Calculated properties

| crystal | case | functional | remark | elastic stiffness C11 [GPa] | elastic stiffness C22 [GPa] | elastic stiffness C33 [GPa] | elastic stiffness C23 [GPa] | elastic stiffness C13 [GPa] | elastic stiffness C12 [GPa] |
|---|---|---|---|---|---|---|---|---|---|
| Hf0.5Zr0.5O2 (polar orthorhombic Pca2₁) doped with Gd on 6.25% of the cation sublattice and charge-balanced by vacancies on 1.56% of O sites | (001)-oriented film, ε = +2% (biaxial), one Hf15Zr15Gd2O63 special quasirandom structure, monodomain, x1 along the long cell axis, x3 along P referenced to fluorite | GGA-PBEsol | not checked against measurements | 247 | 340 | 329 | 105 | 77 | 80 |